Computed values

Task: estimate the DD-r²SCANH result for hexagonal Dy2O3 (remark: 4f levels left out).
Answer: calculated band gap Eg 6.7 eV
When Dy2O3 (Ia-3) is measured, the band gap is 5.0 eV.

Task: estimate the DFT-HSE06 result for AlGdMg11O36Si11 [Pm].
Answer: calculated band gap Eg 6.7 eV

Task: estimate the DFT-HSE06 result for BeMgTe2 [Pna21].
Answer: calculated band gap Eg 3.3 eV

Task: estimate the r²SCAN+U+rVV10 result for Cr4F2O5 [P-1].
Answer: calculated band gap Eg 2.6 eV

Q: What does r²SCAN+rVV10 give for AlGaTe2 [Cmc21]?
A: The calculated band gap Eg is 1.7 eV.

Q: What does DFT-HSE06 give for Bi2ZnV2O9 [Cmc21]?
A: The calculated band gap Eg is 1.9 eV.

Task: estimate the DFT-HSE06 result for I3Pm [P63/mmc] (remark: 4f levels left out).
Answer: calculated band gap Eg 2.7 eV

Q: What does DFT-HSE06 give for BMg2O5Sc [Pbam]?
A: The calculated band gap Eg is 6.6 eV.

Task: estimate the DFT-HSE06 result for TmTiO3Cl [C2/m] (remark: 4f levels left out).
Answer: calculated band gap Eg 4.8 eV

Task: estimate the DFT-r2SCAN result for IrNaSi [P4/nmm].
Answer: calculated band gap Eg 0.0 eV

Task: estimate the DFT-HSE06 result for Bi2KNaO8Ti2 [P21].
Answer: calculated band gap Eg 3.9 eV

Task: estimate the DFT-r2SCAN result for S4Se3Ta17 [C2/m].
Answer: calculated band gap Eg 0.0 eV